Calculated properties

According to HSE06, a W–Si defect pair (W_Hf–Si_Hf) in monoclinic hafnium oxide (space group P2₁/c, monoclinic) (charge -2, spin 1, about C1 symmetry) (remark: may be spin-contaminated) has a sum of Hf atomic spin populations of 0.05 electrons, a sum of O atomic spin populations of 0.28 electrons, a sum of Si atomic spin populations of -0.60 electrons and a sum of W atomic spin populations of 2.27 electrons.